First-principles data

PET-MAD-S 1.6 (machine-learned potential) predicts that anti-CdCl2-type Cs2O ((0001)-plane biaxial strain: -2.25%, cell clamped out of plane) (remark: doubtful: it relaxed to a cell whose proportions differ from the given one's by over 8%) has a lowest optical phonon at the zone centre (negative if imaginary) of 55.55 cm⁻¹.
PBEsol predicts that L12 Au3Ni (at 4 GPa) has a lowest optical phonon at the zone centre (negative if imaginary) of 96.89 cm⁻¹.
LDA gives Ga2NP (space group R3m) a lowest optical phonon at the zone centre (negative if imaginary) of 96.41 cm⁻¹.
MACE-MPA-0 (machine-learned potential) predicts that MgRh4O8 (space group R3m) has a lowest optical phonon at the zone centre (negative if imaginary) of 122.2 cm⁻¹.
PET-MAD-S 1.6 (machine-learned potential) gives a nanosheet of WS2 (ε_biax = -1% in plane) a lowest optical phonon at the zone centre (negative if imaginary) of 262.8 cm⁻¹.
r2SCAN+rVV10 predicts that SnHfS4 (space group P-3m1) has a lowest optical phonon at the zone centre (negative if imaginary) of 24.43 cm⁻¹.
PET-MAD-S 1.6 (machine-learned potential) gives Cs2HBr (space group P4/mmm) a lowest optical phonon at the zone centre (negative if imaginary) of 31.14 cm⁻¹.
GFN1-xTB (tight binding) gives W7Ru (space group P-4m2) a lowest optical phonon at the zone centre (negative if imaginary) of -53.20 cm⁻¹.
LDA gives HP3-SiS2 ((001)-plane biaxial strain: +1.5%, cell clamped out of plane) a lowest optical phonon at the zone centre (negative if imaginary) of 114.5 cm⁻¹, a mean electronic relative permittivity of 5.598, a long-wavelength refractive index (mean over directions) of 2.366 and a birefringence (extraordinary less ordinary index) of 0.031.
PET-MAD-S 1.6 (machine-learned potential) predicts that Mo4Ag (space group Fmmm) has a lowest optical phonon at the zone centre (negative if imaginary) of 32.69 cm⁻¹.
PET-MAD-S 1.6+D3(BJ) (machine-learned potential) gives ScGaN2 (space group R-3m) a lowest optical phonon at the zone centre (negative if imaginary) of 149.4 cm⁻¹.
PET-MAD-S 1.6 (machine-learned potential) gives Ge3Si (space group P3m1) (uniaxial [0001] strain of -0.5%) a lowest optical phonon at the zone centre (negative if imaginary) of 71.74 cm⁻¹.